DFT results

formula & space group & method & conduction-band effective mass [m_e] \\
\hline
orthorhombic indium scandium aluminum antimonide (InScAl$_2$Sb$_4$) & No. 25 & PBE & 0.61 \\